Computed values

B solute at the bcc W Σ13 (510)[001] STGB, interstitial, 3.91 solute atoms per nm²; PBEsol + Landauer transport (remark: the same calculation in r2SCAN missed its lab check on pure metals' clean boundaries; may not be converged); ΔγGB (specific resistance change from the clean GB) 0.219 fΩ m²; specific resistance 0.974 fΩ m²; average electron reflection coefficient 48.3 %; areal Landauer conductance 0.4957 ×10¹⁵ S/m²